DFT results

Crystal  Case  Functional  Remark  net Rh gain per ALD cycle at a substrate temperature of 100 °C [atoms/nm²]
Rh-on-Rh(111) thermal ALD (CpRh(cod) → HI → H2)  doses: 10 Pa for 2 s then 100 Pa for 10 s then 100 Pa for 10 s, with 5 s purges, cod: 1,5-cyclooctadiene  a mean-field microkinetic model on r²SCAN+rVV10//rev-vdW-DF2 (worse than guessing on published processes)  this model missed its lab check; the model has no sink for the precursor's carbon, so any that stays limits growth; the slab's lower magnetic state isn't used; no growth of Rh; that may be false, as this functional puts deposition too far uphill  0.00